orthorhombic Cs2SeS2 in Cmc21, No. 36, -2% uniaxial strain along [001] by HSE06 -> d_max from S to its first coordination shell 2.214 angstrom
orthorhombic NiFe3Ir3 in Cmcm, No. 63 by PBEsol -> net magnetization 0.00 μB per atom
orthorhombic Fe3Ni4Co in Cmm2, No. 35 by PET-OMat-S (machine-learned potential) -> cell volume per atom 11.1 A^3/atom
rhombohedral RhCu2Cl6 in R-3, No. 148 by HSE06+D3(BJ) -> theoretical band gap 0.00 eV
trigonal Ge3Sn4 in P-3m1, No. 164 by r2SCAN (remark: doubtful: the average over energy may be far from the value at the Fermi level itself, and can even change the other way) -> density of states N(E) averaged over approximately EF ± 0.2 eV 0.466 states/eV per atom
cubic CoTi in Pm-3m, No. 221 by LDA (VWN) -> density of states N(E) averaged over approximately EF ± 0.2 eV 1.348 states/eV per atom, average Fermi velocity 3.291 10⁵ m/s, maximum atom-resolved spin moment 0.000 μB
cadmium bromide (CdBr2), nanosheet, +1% uniaxial strain in its plane, at right angles to a shortest lattice vector by r2SCAN -> theoretical Eg^dir 3.913 eV
trigonal GaAlHf6N in P3m1, No. 156 by r2SCAN -> bulk elastic modulus 133 GPa
rhombohedral Bi6O8S in R-3, No. 148 by HSE06 -> absorption edge at α = 10 μm⁻¹ 3.502 eV, reflectance at 589 nm 19.98 %, index of refraction n for 589 nm light 2.616, k at 589 nm 0.000, index of refraction n for 193 nm light 2.095, k at 193 nm 1.673
orthorhombic Ga2AlZn3Au6Sr3 in F222, No. 22, -1.5% biaxial strain in the (010) plane by r2SCAN -> cell volume per atom 21.3 A^3/atom
Cd5SSeTe3 in R3m, +4.5% biaxial strain in the (0001) plane by PET-OMat-S (machine-learned potential) -> cell volume per atom 34.7 A^3/atom
monoclinic Mg4Se2I3Br in Cm, No. 8 by PET-OMat-S+D3(BJ) (machine-learned potential) -> formation energy per atom -1.38 eV per atom